Simulation summary

1. low-density non-crystalline InGaZnO4 (mass density 4.75 g/cm³), Ga atom (bonded to 4 O at 1.78 to 1.96 Å), sample 6, generated by quenching, no defect introduced: LAK on r2SCAN geometries (remark: such values missed their lab check; a learned potential made the glass) C_Q (e²qQ/h) of ⁷¹Ga -27.9 MHz